First-principles data

Compound	Case	Method	Remark	Result
MoO2Cl2 + NH3 → Mo(NH2O)(OH)Cl2 (addition, gas phase)	-	transition-state theory with Eckart tunneling on r²SCAN-D4//ωB97X-D3(BJ)	not checked against measurements; spin-contaminated; part of the path wasn't followed, so the barrier may be higher; needs a change of spin, so may be far slower; may be far slower at low pressure	log10 of the rate constant in cm³ molecule⁻¹ s⁻¹ (100 °C, singlet path, high-pressure limit) -61.3; log10 of the rate constant in cm³ molecule⁻¹ s⁻¹ (200 °C, singlet path, high-pressure limit) -51.2; log10 of the rate constant in cm³ molecule⁻¹ s⁻¹ (300 °C, singlet path, high-pressure limit) -44.6; log10 of the rate constant in cm³ molecule⁻¹ s⁻¹ (400 °C, singlet path, high-pressure limit) -40.0
β-Ga2O3	Ge–vacancy defect pair (Ge_Ga–V_Ga), charge 0, spin 1, on the Ga site with 4 O at a mean 1.84 Å and the Ga site with 4 O at a mean 1.84 Å, about C2h symmetry, nucleus: Ga with 4 O at 1.83 to 1.86 Å, 4.28 Å from the atom with the most spin, mean of 2 alike	r²SCAN on HSE06 geometries	-	quadrupole coupling eQVzz/h of ⁶⁹Ga 15.0 MHz; net spin on the atom (in its Voronoi cell) 0.000 electrons
a-SiO2 slab with 4.1 surface OH per nm²	reaction Ru(tmm)(CO)3 → Ru(tmm)(CO)2* + CO (Ru(tmm)(CO)3 = tricarbonyl(trimethylenemethane)ruthenium) at a full inhibitor layer of trimethoxy(phenyl)silane (bound by SiPh(OMe)3 + H* → SiC8H11O2* + CH4O; 2.1 per nm²), less one molecule per cell,, A = 1.45 nm², P = 10 Pa	transition-state theory on rev-vdW-DF2//r²SCAN+rVV10	not checked against measurements; an unconfirmed saddle; one patch of a glass that a learned potential made; the reference layer relaxed to a lower form; the slab has a lower form; with estimated vibrations	log10 of the net rate per site in s⁻¹, ignoring competing reactions (150 °C) -15.2; log10 of the net rate per site in s⁻¹, ignoring competing reactions (250 °C) -12.6; log10 of the net rate per site in s⁻¹, ignoring competing reactions (350 °C) -10.9
(111)-oriented rock-salt SrO/BaO superlattice	alternating slabs of 1 and 1 cation planes, no applied stress, R-3m, pseudocubic basis (a ≤ b ≤ c), constant-strain value for one domain at 0 K	r²SCAN+rVV10 with PBEsol's Born charges and ε∞	not checked against measurements	lowest principal static permittivity 27.2; middle principal static permittivity 28.4; highest principal static permittivity 28.4